Simulation summary

[r²SCAN] TiNb2In in P4/mmm: ħω_p = 4.23 eV, RMS Fermi velocity = 3.42 ×10⁵ m/s, ρλ = 10.5 ×10⁻¹⁶ Ω m², smallest intraband plasma frequency = 3.42 eV, plasma frequency along the direction where it is highest = 4.59 eV, ρλ product along the best axis = 9.39 ×10⁻¹⁶ Ω m²
[r²SCAN] CrMnFe in P-3m1: resistivity–mean free path product along the worst axis = 16.6 ×10⁻¹⁶ Ω m²
[r²SCAN] CaEu2UN4 in I4/mmm: calculated VBM–CBM gap = 0.0 eV
[r²SCAN] ScRh6GeP3 in P-6: atomic volume = 14 Å³ per atom
[r²SCAN] BiMoO4Cl in C2/m: distance between the nearest molybdenum and oxygen atoms = 1.74 Å, distance between the nearest bismuth and oxygen atoms = 2.23 Å, distance between the nearest bismuth and chlorine atoms = 2.63 Å
[r²SCAN] Ni8P in I4/mmm: net magnetization = 0.50 T, spin polarization ratio at the Fermi level = -48 %
[r²SCAN] NpFeCoP2 in I-4m2: magnetic moment = 0.0 Bohr magnetons per atom
[r²SCAN] Y2ScRu in Imm2: resistivity–mean free path product along the worst axis = 25.5 ×10⁻¹⁶ Ω m²